First-principles data

Crystal	Symmetry	System	Theory	Remark	Result
Mo	Im3̄m, No. 229	freestanding [111]-oriented nanowire, 0.6 nm in diameter,, 5 atoms/cell	r2SCAN	not checked against measurements	energy ΔE above the bulk crystalline phase (T = 0 K) 2.098 eV per atom; (E − E_bulk)/A at 0 K (A the nominal surface area) 3.24 J/m2
α-cristobalite SiO₂(101) slab with single (Q3) silanols at a coverage of 4.9 nm⁻²	-	adsorbed product of the step O-BCl2* + H2O → O-BCl(OH)* + HCl (earlier: BCl3 binds at O-H and loses Cl as HCl), θ = 0.61 nm⁻²	r²SCAN on r²SCAN+rVV10 geometries	the product may have lower forms	vacuum-level shift upon adsorption (vs. the adsorbate-free surface) 0.10 eV
H-terminated Si(110) (one H per top-layer Si atom)	-	reaction Si-H* + PH2(tBu) → Si-PH(tBu)* + H2 (PH2(tBu) = (tert-butyl)phosphine), supercell area of 1.25 nm²	r²SCAN+rVV10	not checked against measurements	E(adsorbed products) − E(separated reactants) -0.27 eV; net reaction energy with reactants and products at infinite separation -0.22 eV; desorption energy E_des of the gas-phase product 0.05 eV
Si substituting for Ni at the Σ5 (210)[001] symmetric tilt grain boundary in fluorite NiSi2	-	one antisite atom per 1.30 nm²	r2SCAN	not checked against measurements; the fracture surfaces are metastable; the cut leaves faces that lie above the crystal's plain ones	antisite-induced change in the ideal work of separation, per antisite atom, in the Rice-Wang model (negative if cohesion is weakened), antisite atom at the lowest-energy site on either fracture surface -0.83 eV; change in the work of separation per unit area, antisite atom at its most stable site on either fracture surface -0.10 J/m2; free-surface segregation energy of an antisite atom in NiSi₂, segregated to its energetically preferred site on either fracture surface (negative if bound) -2.40 eV
Cu₂Al₃	P3̄m1, No. 164	carbon at an interstitial site (Cᵢ)	PBEsol + defect scattering theory	not checked against measurements	Tr(Δρ_0)/(3c) (c → 0) 25.1 μΩ cm per at.%
gas-phase reaction Ru(C2H5)Cp(CO) + C6H5OH → RuH(OC6H5)(C2H5)Cp(CO)	-	second reactant: a molecular model of a phenolic hydroxyl; surface modeled: an oxidised carbon mask, or a resist	transition-state theory with Eckart tunneling on ωB97M-V//ωB97X-D3(BJ)	not checked against measurements	log10 of the bimolecular rate constant in cm³/(molecule·s) at 100 °C (high-pressure limit) -28.0; log10 of the bimolecular rate constant in cm³/(molecule·s) at 200 °C (high-pressure limit) -25.5; log10 of the bimolecular rate constant in cm³/(molecule·s) at 300 °C (high-pressure limit) -23.8; log10 of the bimolecular rate constant in cm³/(molecule·s) at 400 °C (high-pressure limit) -22.6
CoSi	P2₁3, No. 198	off-center substitutional Cl at the Co site	RPBE	not checked against measurements	formation energy above that of the most favorable Cl site, at the Co-rich extreme where the formation energy of a native defect falls to zero 3.42 eV; formation energy above that of the most favorable Cl site, at the Si-rich extreme where the formation energy of a native defect falls to zero 0.00 eV; E_f − E_f,min for Cl sites at mid-range chemical potentials 1.70 eV
non-crystalline Ga-Zn oxide of metal composition Ga:Zn = 1:1	-	O atom (bonded to 2 Ga and 1 Zn; 2.40 Å from the defect) at interstitial H (charge -1; as H on metal; nearest metals Zn at 1.6 Å, Zn at 1.9 Å, Ga at 2.2 Å, Ga at 3.0 Å and Ga at 3.1 Å)	LAK on r²SCAN geometries	such values missed their lab check; a learned potential made the glass; usually not the lowest form at this charge	¹⁷O quadrupole coupling constant (C_Q) 4.13 MHz
non-crystalline In-Ga oxide of metal composition In:Ga = 1:2	-	O atom (neighbours In at 2.15 Å (which has 6 O), In at 2.17 Å (6 O), In at 2.18 Å (5 O); 3.96 Å from the defect) at an O vacancy holding one H (charge 0; as H on metal; the missing O was bonded to 2 In and 1 Ga; nearest metals Ga at 1.6 Å, In at 2.2 Å, In at 2.7 Å, Ga at 3.1 Å and Ga at 3.4 Å)	LAK on r²SCAN geometries	not checked against measurements; a learned potential made the glass; this form is never the stable one in HSE06	¹⁷O isotropic hyperfine coupling constant -111 MHz; principal ¹⁷O HFCC (smallest in magnitude) -100 MHz; principal value of A(¹⁷O) with the second-largest magnitude -101 MHz; largest-magnitude principal value of the ¹⁷O hyperfine tensor -134 MHz
Pca2₁ HfO₂ with 6.25% Si on the cation sites	-	(111) film, +2% biaxial strain, Hf₃₀Si₂O₆₄ SQS cell, single domain, axis 1 = long axis, axis 3 ∥ P (fluorite reference)	r²SCAN+rVV10	not checked against measurements; the polar phase is strongly distorted	clamped-film piezoelectric coefficient d33,f along the film normal -0.27 pm/V
nitrided SiO2 on the polar faces of 4H-SiC	-	C atom (bonded to 4 Si at 1.78 to 1.88 Å; 3.5 Å from the defect's centre; 1.6 Å into the 4H-SiC from the interface at the Si face (0001) of 4H-SiC) at interstitial H (charge +1; 1.6 Å into the amorphous SiO2 from the interface at the Si face (0001) of 4H-SiC) in a stack	HSE06 ΔSCF	atoms' shifts narrowly missed their lab check; one small model of the interface	C 1s BE shift (reference: mean peak position inside defect-free 4H-SiC) 0.20 eV
amorphous Ta₂O₅ with 4.7 OH per 100 Å² of surface	-	reaction [C6H5N]H* + Ru(EtCp)2 → [C6H5N]Ru(EtCp)* + EtCpH (Ru(EtCp)2 = bis(ethylcyclopentadienyl)ruthenium) at a full inhibitor layer of aniline (bound by aniline + OH* → C6H6N* + H2O; 3.9 per nm²), less one molecule per cell,, lateral cell area 1.27 nm², under 10 Pa of gas	transition-state theory on ωB97M-V//r²SCAN+rVV10	not checked against measurements; crowded by its periodic images; one patch of a glass that a learned potential made; the slab has a lower form; with estimated vibrations	log k (base 10, k in s⁻¹) for the surface reaction from the adsorbed state at 250 °C -16.6